* N_O near the Al₂O₃/Al₀.₂₅Ga₀.₇₅N(0001) interface, 2.9 Å into amorphous Al₂O₃ from interface 2 (N face, (0001̄), of Al₀.₂₅Ga₀.₇₅N), site bonded to 3 Al: HSE (remark: one site in one model; a metastable level; not converged with the cell's size; its depth differs with its charge; this method missed its lab check) energy of the +2/+1 transition level relative to the valence-band edge of Al₀.₂₅Ga₀.₇₅N 1.77 eV, CTL (+2/+1) depth below the Al₀.₂₅Ga₀.₇₅N CBM 1.94 eV, Fermi level above the amorphous Al₂O₃ VBM at which charge states +2 and +1 have equal formation energy 2.57 eV, EC − Et (+2/+1, a-Al₂O₃) 2.87 eV